Calculated properties

With r2SCAN+rVV10, we obtain for neutral antisite Pt on the S sublattice (site 3 of 3) in ordered PtS0.75SeTe0.25 (Cm, monoclinic) (24-atom simulation cell, with respect to the elemental phases) a defect formation energy of 1.41 eV.
Calculations on LuLaO2 (R-3m) with r2SCAN yield an E_form of -3.13 eV/atom.
With r2SCAN, we obtain for a vanadium substitutional on W in ordered Mo0.5W0.5O3 (P4mm, tetragonal) (sublattice concentration 1/4) a cell parameter a of 5.265 angstrom, a unit-cell edge length c of 4.042 angstrom, an avg. dopant–NN distance (5 neighbors) of 1.821 angstrom and a volumetric strain based on volume per atom of -0.446 %.
With rev-vdW-DF2, we obtain for the (001) facet of Ba2TaN3 (C2/c, monoclinic) (film 13.2 angstroms in thickness) an E_vac − E_VBM of 3.70 eV.